DFT results

Compound & Symmetry & System & Functional & Remark & Result & measured \\
\hline
Hf2TaMoSi2 & Pmn21 & (100) surface, 3.5 Å film & DFT-PBEsol & - & density of states within about 0.2 eV of the Fermi level 0.890 states/eV per atom & - \\
Pd2AuBi & - & (110) film, about 9 Å thick, with Cu for the outermost Au & hybrid DFT (HSE06) & - & calculated band gap 0.00 eV & - \\
Hf4S & P2/c & (001) surface, 5.7 Å film & DFT (LDA) & - & calculated band gap 0.00 eV & - \\
PdAl & P213 & - & r2SCAN+rVV10 & doubtful & density of states within about 0.4 eV of the Fermi level 0.212 states/eV per atom & - \\
MgRh$_4$Zn$_3$ & R-3m & - & DFT-PBEsol & without LO-TO splitting & highest zone-center phonon frequency 326 cm-1 & - \\
Sr$_2$Bi$_3$ & Pnna & - & r2SCAN+rVV10 & doubtful: it includes the strain energy of another functional's geometry & formation energy -0.85 eV/atom & - \\
wolframite InTaO$_4$ & P2/c & - & GW (G₀W₀@r2SCAN) & - & calculated widest gap near the Fermi level 5.484 eV; calculated gap between filled and empty levels 5.484 eV & - \\
ScZn$_2$Ga$_2$ & I4/mmm & (100) surface plane, 5.9 Å thick film & HISS & - & calculated band gap 0.00 eV & - \\
PtCu2Ni4 & P-1 & - & DFT (r2SCAN) & - & mean distance from Cu to its 12 nearest neighbours 2.542 Å & - \\
Ba$_4$SiCl$_4$ & C2/m & substitutional K impurity at the Ba site ($\mathrm{K_{Ba}}$) (next to 4 Cl and 2 Si), 1 out of 12 & hybrid DFT (HSE06) & doubtful: it includes the strain energy of another functional's geometry & substitution energy 1.27 eV & - \\
SiGe$_2$ & C222$_1$ & - & Tersoff (force field) & - & shear modulus (Hill average) 24.47 GPa; Young's modulus (Hill average) 59.29 GPa; Poisson's ratio (Hill average) 0.212; Vickers hardness (empirical estimate) 3.695 GPa; longitudinal speed of sound in a polycrystal 3.779 km/s; transverse speed of sound in a polycrystal 2.285 km/s & - \\
Pd$_2$In & Pnma & substitutional Pt impurity at the Pd site ($\mathrm{Pt_{Pd}}$) (site 1 of 2), 1 out of 16 & r2SCAN+rVV10 & - & substitution energy 0.11 eV & - \\
Pt & Fm-3m & (001) surface, 9.8 Å film & r2SCAN+SOC & - & surface energy 2.08 J/m2 & Pt (Fm-3m): mean surface energy 2.28 J/m² (solid at melting point) \\
VTiTaC$_3$ & P3m1 & neutral C-site vacancy ($\mathrm{v_{C}}$) (next to 3 Ta and 3 Ti), supercell of 24 atoms & DFT (r2SCAN) & - & mean outward shift of the defect site's first shell of neighbours 0.055 Å; largest shift of a host atom 0.067 Å & - \\
MgCuAs & P6$_3$mc & (10-10) surface plane, 10.6 Å thick film & DFT (r2SCAN) & doubtful & work function 4.44 eV & - \\
TiPdZn$_2$ & F-43m & substitutional Ag impurity at the Pd site ($\mathrm{Ag_{Pd}}$), 1 out of 8 & r2SCAN+SOC & - & density of states within about 0.4 eV of the Fermi level 0.413 states/eV per atom & - \\
Pt$_2$NiAg & P4/mmm & (110) surface plane, 5.8 Å thick film & optPBE-vdW & - & net magnetic moment 0.24 μB/atom & - \\
Mg$_3$Y$_3$Pd$_2$Au & P-62m & (10-10) surface plane, 6.4 Å thick film & hybrid DFT (HSE06) & doubtful: it includes the strain energy of another functional's geometry & surface energy 1.18 J/m2 & - \\
beta-MgMoO$_4$ & - & substitutional Ga impurity at the Mg site ($\mathrm{Ga_{Mg}}$) (site 2 of 2), x_Ga = 12.5% & DFT (r2SCAN) & - & lattice constant a 10.21 Å; lattice constant b 9.223 Å; lattice constant c 7.069 Å; mean distance from the doped site to its 6 nearest neighbours 1.994 Å; change in volume per atom -1.228 % & - \\
SrAg$_3$Al$_2$ & P6/mmm & - & PET-OMAD-S (machine-learned potential) & - & elastic constant C44 38.78 GPa; Poisson's ratio (Hill average) 0.299 & - \\
ZnAs$_2$ & P4$_3$2$_1$2 & (001) surface plane, 14.5 Å thick film & DFT-PBEsol & - & ionization energy 4.75 eV & - \\
MgAgF$_4$ & P2$_1$/c & (001) surface plane, 13.5 Å thick film & HSE12 & doubtful: it includes the strain energy of another functional's geometry & surface energy 0.47 J/m2 & - \\
Ba2RhAgN & P4/mmm & Au substituting for Ag, 1 in 6 & DFT (r2SCAN) & - & density of states within about 0.4 eV of the Fermi level 0.388 states/eV per atom & - \\
BaOs$_4$Sb$_{12}$ & Im-3 & neutral Sb-site vacancy ($\mathrm{V_{Sb}}$), supercell of 34 atoms & SCAN+rVV10 & - & density of states within about 0.4 eV of the Fermi level 0.509 states/eV per atom & - \\
BaH4O3 & Pmc21 & neutral O vacancy (4-fold site), 32-atom cell & HSEsol & - & calculated widest gap near the Fermi level 6.108 eV; calculated gap between filled and empty levels 6.108 eV & - \\
CaRuRhAs$_2$ & I-4m2 & (100) surface plane, 6.1 Å thick film & DFT (r2SCAN) & - & surface energy 1.38 J/m2 & - \\
Co$_3$Cu$_2$ & Cm & substitutional Zn impurity at the Cu site ($\mathrm{Zn_{Cu}}$) (next to 10 Co and 2 Cu), 1 out of 12 & DFT-PBEsol & - & density of states within about 0.4 eV of the Fermi level 1.028 states/eV per atom; spin polarisation near the Fermi level -60.14 %; net spin moment of the cell 27.43 μB; largest spin moment on one atom 1.584 μB & - \\
CaAu$_4$P$_2$ & P4$_2$/mnm & - & DFT (r2SCAN) & - & density 11.10 g/cm³; mean distance to the nearest neighbour 2.469 Å; lattice constant a 8.022 Å; lattice constant c 4.139 Å; mean distance from Au to its 9 nearest neighbours 2.915 Å & - \\
In2NP & P3m1 & C substituting for N (site 2 of 4), 1 in 12 & hybrid DFT (HSE06) & doubtful & net spin moment of the cell 0.500 μB; largest spin moment on one atom 0.125 μB & - \\
BiMoN$_3$ & C2/c & - & DFT (r2SCAN) & - & mean electron effective mass 0.51 m_e & - \\
CoPtSe$_4$ & - & nanosheet & DFT (r2SCAN) & - & lattice constant a 3.507 Å; lattice constant b 6.110 Å; height between the outermost atoms 2.744 Å & - \\
MnGaGe & P4/nmm & substitutional Au impurity at the Ga site ($\mathrm{Au_{Ga}}$), 1 out of 8 & DFT-PBEsol & - & lattice constant a 3.864 Å; lattice constant c 5.850 Å; mean distance from the doped site to its 9 nearest neighbours 2.680 Å; change in volume per atom 1.023 % & - \\